Relaxed structures from a DFT study of In at the Σ11 (332)[1-10] symmetric tilt grain boundary in fcc Cu

They can include metastable forms and reference structures, such as a clean host or a free molecule. Learned potentials proposed many of the starting structures, and made any amorphous part.

A periodic cell (Cu247In), relaxed in r2SCAN with the first 40 atoms held:
248
Lattice="10.1135 0 0 5.0567 11.8591 0 0 0 24.1077" pbc="T T T"
Cu 1.264 0.145 0.593
Cu 3.793 0.145 0.593
Cu 6.321 0.145 0.593
Cu 8.849 0.145 0.593
Cu 2.528 2.314 0.646
Cu 5.057 2.314 0.646
Cu 7.585 2.314 0.646
Cu 10.113 2.314 0.646
Cu 3.793 4.415 1.07
Cu 6.321 4.415 1.07
Cu 8.849 4.415 1.07
Cu 11.377 4.415 1.07
Cu 5.057 6.715 1.414
Cu 7.585 6.715 1.414
Cu 10.113 6.715 1.414
Cu 12.641 6.715 1.414
Cu 6.321 8.959 1.498
Cu 8.849 8.959 1.498
Cu 11.377 8.959 1.498
Cu 13.906 8.959 1.498
Cu 3.793 3.03 22.609
Cu 6.321 3.03 22.609
Cu 8.849 3.03 22.609
Cu 11.377 3.03 22.609
Cu 2.528 0.786 22.694
Cu 5.057 0.786 22.694
Cu 7.585 0.786 22.694
Cu 10.113 0.786 22.694
Cu 6.321 10.344 23.037
Cu 8.849 10.344 23.037
Cu 11.377 10.344 23.037
Cu 13.906 10.344 23.037
Cu 3.793 6.074 23.515
Cu 6.321 6.074 23.515
Cu 8.849 6.074 23.515
Cu 11.377 6.074 23.515
Cu 5.057 8.244 23.462
Cu 7.585 8.244 23.462
Cu 10.113 8.244 23.462
Cu 12.641 8.244 23.462
Cu 5.057 10.941 2.354
Cu 7.586 10.948 2.363
Cu 10.114 10.948 2.365
Cu 12.641 10.948 2.363
Cu 1.266 1.301 2.696
Cu 3.793 1.3 2.705
Cu 6.321 1.3 2.705
Cu 8.849 1.301 2.696
Cu 2.53 3.443 2.98
Cu 5.057 3.443 2.985
Cu 7.583 3.443 2.98
Cu 10.113 3.444 2.976
Cu 3.794 5.648 3.285
Cu 6.32 5.648 3.285
Cu 8.85 5.648 3.287
Cu 11.378 5.648 3.287
Cu 5.058 7.884 3.564
Cu 7.589 7.885 3.568
Cu 10.114 7.888 3.571
Cu 12.639 7.885 3.568
Cu 6.322 9.931 4.174
Cu 8.849 9.942 4.185
Cu 11.376 9.942 4.185
Cu 13.903 9.931 4.175
Cu 2.526 0.225 4.627
Cu 5.056 0.226 4.631
Cu 7.585 0.225 4.627
Cu 10.112 0.21 4.597
Cu 1.265 2.403 4.911
Cu 3.791 2.405 4.928
Cu 6.32 2.405 4.928
Cu 8.847 2.403 4.911
Cu 2.536 4.594 5.191
Cu 5.057 4.592 5.201
Cu 7.578 4.594 5.191
Cu 10.114 4.589 5.192
Cu 3.793 6.788 5.494
Cu 6.321 6.788 5.494
Cu 8.852 6.783 5.501
Cu 11.377 6.783 5.501
Cu 5.057 8.891 6.005
Cu 7.59 8.893 6.012
Cu 10.113 8.9 6.018
Cu 12.637 8.893 6.012
Cu 6.324 10.98 6.533
Cu 13.902 10.98 6.534
Cu 8.849 11.001 6.557
Cu 11.377 11.001 6.557
Cu 10.114 1.295 6.791
Cu 2.533 1.338 6.86
Cu 5.057 1.341 6.861
Cu 7.582 1.338 6.859
Cu 3.804 3.534 7.133
Cu 6.314 3.534 7.133
Cu 8.818 3.553 7.095
Cu 11.414 3.553 7.095
Cu 2.544 5.723 7.413
Cu 5.058 5.721 7.417
Cu 7.573 5.723 7.414
Cu 10.115 5.71 7.42
Cu 8.853 7.85 7.841
Cu 3.796 7.862 7.836
Cu 6.321 7.862 7.836
Cu 11.377 7.85 7.841
Cu 5.056 9.884 8.498
Cu 7.596 9.876 8.503
Cu 10.113 9.885 8.504
Cu 12.63 9.876 8.504
Cu 1.306 0.204 8.761
Cu 8.809 0.205 8.762
Cu 3.806 0.27 8.782
Cu 6.31 0.27 8.782
Cu 2.604 2.49 9.1
Cu 5.059 2.493 9.082
Cu 7.514 2.49 9.099
In 10.115 2.465 9.137
Cu 3.808 4.664 9.345
Cu 6.307 4.665 9.345
Cu 8.805 4.723 9.349
Cu 11.424 4.723 9.348
Cu 5.058 6.887 9.672
Cu 7.576 6.896 9.677
Cu 10.115 6.885 9.678
Cu 12.654 6.896 9.677
Cu 3.794 8.844 10.6
Cu 6.319 8.843 10.599
Cu 8.85 8.827 10.61
Cu 11.376 8.827 10.61
Cu 5.059 11.092 10.66
Cu 7.595 11.07 10.667
Cu 10.115 11.066 10.664
Cu 12.636 11.071 10.667
Cu 3.82 1.529 11.025
Cu 6.303 1.53 11.025
Cu 1.337 1.526 11.166
Cu 8.786 1.528 11.168
Cu 2.54 3.665 11.411
Cu 5.06 3.652 11.398
Cu 7.579 3.666 11.41
Cu 10.117 3.682 11.507
Cu 3.797 5.828 11.451
Cu 6.321 5.829 11.451
Cu 8.849 5.851 11.464
Cu 11.382 5.851 11.465
Cu 5.058 9.506 12.735
Cu 7.593 9.527 12.736
Cu 10.115 9.549 12.734
Cu 12.637 9.527 12.736
Cu 6.317 11.635 12.685
Cu 13.914 11.634 12.685
Cu 8.847 11.707 12.662
Cu 11.383 11.707 12.662
Cu 3.787 7.434 13.157
Cu 6.327 7.434 13.157
Cu 8.855 7.453 13.167
Cu 11.373 7.453 13.167
Cu 3.796 2.905 13.542
Cu 6.324 2.904 13.542
Cu 5.058 5.15 13.461
Cu 2.529 5.16 13.468
Cu 7.588 5.16 13.468
Cu 10.115 5.184 13.489
Cu 1.271 2.925 13.587
Cu 8.849 2.925 13.586
Cu 2.523 0.917 14.415
Cu 5.058 0.921 14.419
Cu 7.593 0.917 14.414
Cu 10.115 0.916 14.409
Cu 6.319 10.543 14.793
Cu 13.909 10.543 14.793
Cu 8.848 10.558 14.771
Cu 11.38 10.559 14.771
Cu 5.058 8.4 15.069
Cu 7.585 8.409 15.071
Cu 10.114 8.418 15.073
Cu 12.644 8.409 15.071
Cu 3.795 6.202 15.366
Cu 6.32 6.202 15.366
Cu 8.846 6.212 15.375
Cu 11.382 6.212 15.375
Cu 2.534 3.982 15.637
Cu 5.059 3.974 15.627
Cu 7.584 3.982 15.636
Cu 10.116 3.989 15.646
Cu 1.264 1.93 16.238
Cu 3.792 1.926 16.239
Cu 6.325 1.926 16.238
Cu 8.853 1.93 16.237
Cu 5.058 11.642 16.681
Cu 7.586 11.639 16.679
Cu 10.115 11.638 16.677
Cu 12.644 11.64 16.679
Cu 6.322 9.452 16.999
Cu 8.85 9.457 16.992
Cu 11.381 9.457 16.992
Cu 13.91 9.452 16.999
Cu 5.058 7.265 17.282
Cu 7.584 7.268 17.284
Cu 10.114 7.27 17.284
Cu 12.645 7.268 17.284
Cu 3.796 5.072 17.582
Cu 6.322 5.072 17.583
Cu 8.85 5.075 17.587
Cu 11.381 5.075 17.587
Cu 2.529 2.964 18.084
Cu 5.058 2.963 18.081
Cu 7.587 2.963 18.083
Cu 10.114 2.964 18.085
Cu 1.264 0.858 18.595
Cu 3.792 0.857 18.594
Cu 6.32 0.857 18.593
Cu 8.848 0.858 18.594
Cu 5.058 10.525 18.908
Cu 7.586 10.524 18.907
Cu 10.114 10.524 18.905
Cu 12.643 10.524 18.907
Cu 3.792 8.338 19.202
Cu 6.319 8.338 19.202
Cu 8.848 8.339 19.199
Cu 11.377 8.339 19.199
Cu 5.057 6.155 19.503
Cu 7.584 6.155 19.504
Cu 10.113 6.156 19.504
Cu 12.642 6.155 19.504
Cu 3.793 4.003 19.925
Cu 6.321 4.003 19.925
Cu 8.849 4.003 19.928
Cu 11.378 4.003 19.927
Cu 2.529 1.953 20.534
Cu 5.057 1.953 20.533
Cu 7.584 1.952 20.533
Cu 10.113 1.953 20.534
Cu 6.322 11.581 20.816
Cu 8.851 11.581 20.815
Cu 11.379 11.581 20.815
Cu 13.907 11.581 20.815
Cu 5.057 9.38 21.128
Cu 7.585 9.38 21.128
Cu 10.114 9.38 21.127
Cu 12.642 9.38 21.128
Cu 3.793 7.236 21.417
Cu 6.322 7.236 21.417
Cu 8.85 7.236 21.416
Cu 11.378 7.236 21.416
Cu 2.529 5.014 21.748
Cu 5.057 5.014 21.748
Cu 7.585 5.014 21.748
Cu 10.114 5.015 21.749

A slab (Cu247In), relaxed in r2SCAN with the first 40 atoms held:
248
Lattice="10.1135 0 0 5.0567 11.8591 0 0 0 36.2" pbc="T T F"
Cu 3.795 3.041 16.538
Cu 6.323 3.041 16.538
Cu 8.852 3.041 16.538
Cu 11.379 3.041 16.538
Cu 2.531 0.816 16.65
Cu 5.059 0.816 16.65
Cu 7.587 0.816 16.65
Cu 10.115 0.816 16.65
Cu 6.323 10.397 17.02
Cu 8.852 10.397 17.02
Cu 11.379 10.397 17.02
Cu 13.908 10.397 17.02
Cu 3.795 6.149 17.54
Cu 6.323 6.149 17.54
Cu 8.852 6.149 17.54
Cu 11.379 6.149 17.54
Cu 5.059 8.313 17.496
Cu 7.587 8.313 17.496
Cu 10.115 8.313 17.496
Cu 12.644 8.313 17.496
Cu 1.266 0.22 18.663
Cu 3.795 0.22 18.663
Cu 6.323 0.22 18.663
Cu 8.852 0.22 18.663
Cu 2.531 2.384 18.707
Cu 5.059 2.384 18.707
Cu 7.587 2.384 18.707
Cu 10.115 2.384 18.707
Cu 3.795 4.467 19.183
Cu 6.323 4.467 19.183
Cu 8.852 4.467 19.183
Cu 11.379 4.467 19.183
Cu 5.059 6.745 19.553
Cu 7.587 6.745 19.553
Cu 10.115 6.745 19.553
Cu 12.644 6.745 19.553
Cu 6.323 8.971 19.665
Cu 8.852 8.971 19.665
Cu 11.379 8.971 19.665
Cu 13.908 8.971 19.665
Cu 6.319 11.563 6.497
Cu 8.848 11.563 6.496
Cu 11.376 11.563 6.496
Cu 13.905 11.563 6.497
Cu 5.055 9.448 6.799
Cu 7.584 9.448 6.798
Cu 10.112 9.448 6.798
Cu 12.641 9.448 6.798
Cu 3.792 7.311 7.149
Cu 6.32 7.311 7.149
Cu 8.848 7.311 7.149
Cu 11.377 7.311 7.149
Cu 2.527 5.165 7.501
Cu 5.056 5.165 7.501
Cu 7.584 5.165 7.501
Cu 10.112 5.165 7.501
Cu 3.792 3.021 7.852
Cu 6.32 3.021 7.852
Cu 8.849 3.021 7.852
Cu 11.377 3.021 7.852
Cu 2.528 0.906 8.239
Cu 5.056 0.906 8.239
Cu 7.584 0.906 8.239
Cu 10.113 0.906 8.24
Cu 6.321 10.575 8.702
Cu 8.849 10.574 8.702
Cu 11.378 10.575 8.702
Cu 13.906 10.575 8.702
Cu 5.058 8.391 9.04
Cu 7.586 8.391 9.04
Cu 10.114 8.391 9.04
Cu 12.643 8.391 9.04
Cu 3.793 6.219 9.394
Cu 6.321 6.219 9.395
Cu 8.85 6.219 9.394
Cu 11.378 6.219 9.394
Cu 2.53 4.052 9.757
Cu 5.058 4.052 9.756
Cu 7.586 4.052 9.757
Cu 10.115 4.052 9.757
Cu 1.266 1.911 10.169
Cu 3.795 1.911 10.168
Cu 6.323 1.911 10.168
Cu 8.851 1.911 10.168
Cu 5.06 11.65 10.592
Cu 7.588 11.65 10.592
Cu 10.116 11.65 10.592
Cu 12.645 11.65 10.592
Cu 6.324 9.474 10.938
Cu 8.853 9.474 10.937
Cu 11.381 9.474 10.937
Cu 13.909 9.474 10.937
Cu 5.06 7.298 11.289
Cu 7.588 7.298 11.289
Cu 10.117 7.298 11.288
Cu 12.645 7.298 11.288
Cu 3.796 5.126 11.656
Cu 6.324 5.125 11.655
Cu 8.852 5.126 11.656
Cu 11.381 5.126 11.655
Cu 2.53 2.976 12.064
Cu 5.058 2.976 12.064
Cu 7.587 2.976 12.064
Cu 10.115 2.976 12.064
Cu 1.264 0.861 12.524
Cu 3.793 0.861 12.524
Cu 6.321 0.861 12.524
Cu 8.85 0.861 12.524
Cu 5.056 10.546 12.852
Cu 7.585 10.547 12.852
Cu 10.113 10.546 12.851
Cu 12.642 10.546 12.851
Cu 3.791 8.378 13.188
Cu 6.32 8.378 13.188
Cu 8.849 8.378 13.188
Cu 11.377 8.378 13.188
Cu 5.056 6.207 13.546
Cu 7.584 6.207 13.546
Cu 10.113 6.207 13.546
Cu 12.641 6.207 13.546
Cu 3.793 4.03 13.946
Cu 6.322 4.03 13.946
Cu 8.85 4.03 13.946
Cu 11.378 4.029 13.946
Cu 2.53 1.956 14.468
Cu 5.058 1.956 14.468
Cu 7.586 1.956 14.468
Cu 10.114 1.956 14.468
Cu 6.323 11.605 14.767
Cu 8.851 11.605 14.767
Cu 11.379 11.605 14.766
Cu 13.907 11.605 14.767
Cu 5.058 9.427 15.109
Cu 7.587 9.427 15.109
Cu 10.115 9.427 15.109
Cu 12.643 9.428 15.11
Cu 3.795 7.301 15.44
Cu 6.323 7.301 15.44
Cu 8.852 7.301 15.44
Cu 11.38 7.301 15.44
Cu 2.53 5.069 15.776
Cu 5.059 5.069 15.776
Cu 7.587 5.069 15.776
Cu 10.116 5.069 15.776
Cu 5.059 11 20.428
Cu 7.587 11 20.428
Cu 10.115 10.999 20.426
Cu 12.643 10.999 20.427
Cu 1.266 1.369 20.762
Cu 3.794 1.371 20.764
Cu 6.323 1.371 20.765
Cu 8.852 1.371 20.764
Cu 2.53 3.498 21.094
Cu 5.058 3.497 21.093
Cu 7.586 3.497 21.093
Cu 10.115 3.498 21.094
Cu 3.795 5.675 21.437
Cu 6.323 5.675 21.435
Cu 8.851 5.675 21.436
Cu 11.379 5.675 21.437
Cu 5.058 7.886 21.735
Cu 7.586 7.885 21.735
Cu 10.114 7.884 21.737
Cu 12.643 7.884 21.736
Cu 6.321 9.961 22.255
Cu 8.851 9.96 22.256
Cu 11.378 9.958 22.256
Cu 13.906 9.96 22.256
Cu 2.527 0.278 22.661
Cu 5.056 0.277 22.657
Cu 7.584 0.277 22.657
Cu 10.112 0.278 22.661
Cu 1.262 2.446 23.011
Cu 3.79 2.448 23.016
Cu 6.319 2.448 23.017
Cu 8.848 2.448 23.016
Cu 2.528 4.617 23.355
Cu 5.056 4.615 23.351
Cu 7.584 4.615 23.351
Cu 10.112 4.617 23.355
Cu 3.792 6.789 23.68
Cu 6.32 6.79 23.679
Cu 8.848 6.789 23.68
Cu 11.377 6.788 23.684
Cu 5.058 8.907 24.135
Cu 7.585 8.907 24.135
Cu 10.115 8.904 24.139
Cu 12.642 8.904 24.139
Cu 6.323 11.057 24.55
Cu 11.38 11.053 24.547
Cu 13.907 11.055 24.549
Cu 8.852 11.055 24.55
Cu 2.53 1.372 24.922
Cu 5.059 1.367 24.915
Cu 7.587 1.367 24.915
Cu 10.116 1.371 24.922
Cu 3.794 3.543 25.267
Cu 6.323 3.543 25.268
Cu 8.852 3.543 25.267
Cu 11.38 3.54 25.259
Cu 2.531 5.717 25.618
Cu 5.059 5.717 25.611
Cu 7.587 5.717 25.611
Cu 10.115 5.717 25.618
Cu 3.797 7.841 26.028
Cu 6.322 7.841 26.028
Cu 8.847 7.841 26.028
Cu 11.379 7.836 26.038
Cu 5.057 9.982 26.447
Cu 7.585 9.982 26.447
Cu 10.114 9.977 26.448
Cu 12.641 9.976 26.448
Cu 1.263 0.293 26.813
Cu 3.791 0.29 26.811
Cu 6.32 0.285 26.807
Cu 8.849 0.29 26.811
Cu 2.526 2.47 27.174
Cu 5.056 2.458 27.165
Cu 7.585 2.458 27.165
Cu 10.115 2.47 27.174
Cu 3.79 4.644 27.506
Cu 6.32 4.641 27.503
Cu 8.849 4.643 27.506
Cu 11.376 4.65 27.512
Cu 5.061 6.833 27.957
Cu 7.578 6.833 27.956
Cu 10.1 6.831 27.962
Cu 12.653 6.831 27.962
Cu 6.319 8.95 28.349
Cu 8.844 8.947 28.351
Cu 11.376 8.936 28.358
Cu 13.908 8.946 28.351
Cu 5.056 11.094 28.704
Cu 7.581 11.095 28.703
Cu 10.111 11.085 28.7
Cu 12.639 11.085 28.701
Cu 1.262 1.386 29.061
Cu 3.795 1.371 29.057
Cu 6.319 1.368 29.053
Cu 8.843 1.371 29.057
Cu 2.544 3.51 29.415
Cu 5.063 3.504 29.409
Cu 7.574 3.504 29.408
Cu 10.093 3.511 29.414
Cu 3.847 5.634 29.729
Cu 6.319 5.625 29.706
Cu 8.792 5.633 29.728
In 11.374 5.813 30.175

A slab (Cu247In), relaxed in r2SCAN with the first 40 atoms held:
248
Lattice="10.1135 0 0 5.0567 11.8591 0 0 0 36.2" pbc="T T F"
Cu 3.795 3.041 16.538
Cu 6.323 3.041 16.538
Cu 8.852 3.041 16.538
Cu 11.379 3.041 16.538
Cu 2.531 0.816 16.65
Cu 5.059 0.816 16.65
Cu 7.587 0.816 16.65
Cu 10.115 0.816 16.65
Cu 6.323 10.397 17.02
Cu 8.852 10.397 17.02
Cu 11.379 10.397 17.02
Cu 13.908 10.397 17.02
Cu 3.795 6.149 17.54
Cu 6.323 6.149 17.54
Cu 8.852 6.149 17.54
Cu 11.379 6.149 17.54
Cu 5.059 8.313 17.496
Cu 7.587 8.313 17.496
Cu 10.115 8.313 17.496
Cu 12.644 8.313 17.496
Cu 1.266 0.22 18.663
Cu 3.795 0.22 18.663
Cu 6.323 0.22 18.663
Cu 8.852 0.22 18.663
Cu 2.531 2.384 18.707
Cu 5.059 2.384 18.707
Cu 7.587 2.384 18.707
Cu 10.115 2.384 18.707
Cu 3.795 4.467 19.183
Cu 6.323 4.467 19.183
Cu 8.852 4.467 19.183
Cu 11.379 4.467 19.183
Cu 5.059 6.745 19.553
Cu 7.587 6.745 19.553
Cu 10.115 6.745 19.553
Cu 12.644 6.745 19.553
Cu 6.323 8.971 19.665
Cu 8.852 8.971 19.665
Cu 11.379 8.971 19.665
Cu 13.908 8.971 19.665
Cu 6.32 11.564 6.496
Cu 8.849 11.563 6.495
Cu 11.377 11.563 6.495
Cu 13.905 11.564 6.495
Cu 5.056 9.448 6.798
Cu 7.585 9.448 6.797
Cu 10.113 9.448 6.797
Cu 12.641 9.448 6.797
Cu 3.792 7.311 7.147
Cu 6.321 7.311 7.147
Cu 8.849 7.311 7.147
Cu 11.377 7.311 7.147
Cu 2.528 5.165 7.499
Cu 5.056 5.165 7.499
Cu 7.585 5.165 7.5
Cu 10.113 5.165 7.5
Cu 3.793 3.021 7.85
Cu 6.321 3.021 7.851
Cu 8.85 3.021 7.851
Cu 11.378 3.021 7.851
Cu 2.529 0.906 8.239
Cu 5.057 0.906 8.239
Cu 7.585 0.906 8.239
Cu 10.114 0.906 8.239
Cu 6.322 10.575 8.702
Cu 8.85 10.575 8.702
Cu 11.378 10.575 8.701
Cu 13.907 10.575 8.702
Cu 5.058 8.391 9.039
Cu 7.586 8.391 9.039
Cu 10.115 8.391 9.039
Cu 12.643 8.391 9.039
Cu 3.793 6.219 9.394
Cu 6.322 6.219 9.394
Cu 8.85 6.219 9.394
Cu 11.379 6.219 9.394
Cu 2.53 4.052 9.756
Cu 5.059 4.052 9.756
Cu 7.587 4.052 9.756
Cu 10.115 4.052 9.756
Cu 1.266 1.911 10.168
Cu 3.795 1.911 10.168
Cu 6.323 1.911 10.168
Cu 8.852 1.911 10.168
Cu 5.06 11.649 10.592
Cu 7.589 11.65 10.592
Cu 10.117 11.65 10.592
Cu 12.645 11.65 10.592
Cu 6.325 9.474 10.937
Cu 8.853 9.474 10.937
Cu 11.381 9.474 10.937
Cu 13.91 9.474 10.937
Cu 5.06 7.298 11.288
Cu 7.589 7.298 11.288
Cu 10.117 7.298 11.288
Cu 12.646 7.298 11.288
Cu 3.796 5.125 11.655
Cu 6.325 5.126 11.655
Cu 8.853 5.126 11.656
Cu 11.381 5.126 11.656
Cu 2.53 2.976 12.063
Cu 5.059 2.976 12.063
Cu 7.587 2.976 12.064
Cu 10.116 2.976 12.064
Cu 1.265 0.862 12.524
Cu 3.793 0.862 12.524
Cu 6.322 0.862 12.524
Cu 8.85 0.862 12.524
Cu 5.057 10.547 12.851
Cu 7.585 10.546 12.851
Cu 10.114 10.546 12.851
Cu 12.642 10.546 12.851
Cu 3.791 8.378 13.188
Cu 6.32 8.378 13.188
Cu 8.848 8.379 13.188
Cu 11.377 8.379 13.188
Cu 5.056 6.207 13.546
Cu 7.584 6.207 13.546
Cu 10.113 6.207 13.546
Cu 12.641 6.207 13.546
Cu 3.793 4.03 13.946
Cu 6.322 4.03 13.946
Cu 8.85 4.03 13.946
Cu 11.379 4.03 13.946
Cu 2.53 1.956 14.468
Cu 5.058 1.956 14.468
Cu 7.586 1.956 14.468
Cu 10.115 1.956 14.468
Cu 6.323 11.606 14.767
Cu 8.851 11.606 14.766
Cu 11.379 11.606 14.767
Cu 13.908 11.605 14.767
Cu 5.059 9.428 15.109
Cu 7.587 9.427 15.109
Cu 10.115 9.427 15.109
Cu 12.643 9.428 15.11
Cu 3.795 7.3 15.44
Cu 6.324 7.3 15.44
Cu 8.852 7.3 15.439
Cu 11.38 7.301 15.439
Cu 2.531 5.069 15.776
Cu 5.059 5.068 15.776
Cu 7.587 5.069 15.776
Cu 10.116 5.069 15.776
Cu 5.059 10.998 20.427
Cu 7.588 10.998 20.426
Cu 10.116 10.999 20.428
Cu 12.644 10.999 20.428
Cu 1.268 1.369 20.764
Cu 3.796 1.37 20.765
Cu 6.324 1.371 20.765
Cu 8.852 1.37 20.764
Cu 2.531 3.498 21.094
Cu 5.059 3.498 21.094
Cu 7.588 3.498 21.093
Cu 10.116 3.497 21.094
Cu 3.795 5.677 21.437
Cu 6.323 5.677 21.437
Cu 8.852 5.677 21.437
Cu 11.38 5.676 21.436
Cu 5.058 7.887 21.735
Cu 7.587 7.887 21.735
Cu 10.115 7.887 21.734
Cu 12.643 7.887 21.734
Cu 6.322 9.96 22.256
Cu 8.851 9.961 22.258
Cu 11.378 9.961 22.26
Cu 13.906 9.96 22.258
Cu 2.529 0.276 22.658
Cu 5.057 0.277 22.66
Cu 7.583 0.277 22.661
Cu 10.112 0.276 22.659
Cu 1.263 2.445 23.015
Cu 3.791 2.449 23.015
Cu 8.848 2.448 23.015
Cu 6.319 2.45 23.016
Cu 2.528 4.617 23.352
Cu 5.056 4.618 23.352
Cu 7.584 4.617 23.352
Cu 10.112 4.617 23.352
Cu 3.792 6.794 23.679
Cu 6.321 6.794 23.679
Cu 8.849 6.793 23.679
Cu 11.377 6.791 23.676
Cu 5.057 8.909 24.137
Cu 7.587 8.909 24.138
Cu 10.115 8.906 24.14
Cu 12.642 8.906 24.14
Cu 6.324 11.055 24.549
Cu 8.854 11.055 24.552
Cu 11.38 11.053 24.558
Cu 13.906 11.055 24.551
Cu 2.534 1.366 24.917
Cu 5.061 1.368 24.918
Cu 7.585 1.368 24.917
Cu 10.113 1.366 24.916
Cu 3.796 3.543 25.265
Cu 6.323 3.544 25.268
Cu 8.851 3.543 25.265
Cu 11.38 3.54 25.261
Cu 2.532 5.72 25.608
Cu 5.06 5.722 25.61
Cu 7.586 5.722 25.609
Cu 10.115 5.72 25.608
Cu 11.379 7.846 26.035
Cu 3.794 7.851 26.034
Cu 6.322 7.85 26.03
Cu 8.851 7.851 26.033
Cu 5.055 9.99 26.448
Cu 7.589 9.99 26.449
Cu 10.123 9.974 26.465
Cu 12.634 9.974 26.466
Cu 1.264 0.297 26.808
Cu 3.799 0.287 26.817
Cu 6.321 0.282 26.816
Cu 8.843 0.287 26.816
Cu 2.53 2.463 27.163
Cu 5.058 2.458 27.166
Cu 7.585 2.458 27.166
Cu 10.114 2.463 27.163
Cu 3.8 4.636 27.499
Cu 6.321 4.639 27.502
Cu 8.843 4.636 27.5
Cu 11.378 4.639 27.494
Cu 10.083 6.809 27.933
Cu 12.671 6.809 27.933
Cu 5.069 6.832 27.953
Cu 7.573 6.832 27.953
Cu 6.321 8.958 28.349
Cu 3.832 8.956 28.365
Cu 8.81 8.957 28.365
Cu 5.065 11.112 28.707
Cu 7.575 11.113 28.707
Cu 10.095 11.126 28.733
Cu 12.659 11.126 28.733
Cu 1.264 1.401 29.058
Cu 3.785 1.404 29.061
Cu 6.321 1.4 29.061
Cu 8.856 1.404 29.06
In 11.377 8.82 29.103
Cu 2.522 3.545 29.406
Cu 5.054 3.529 29.411
Cu 7.586 3.529 29.41
Cu 10.119 3.545 29.405
Cu 3.799 5.645 29.709
Cu 6.32 5.639 29.708
Cu 8.841 5.645 29.709
Cu 11.377 5.686 29.698
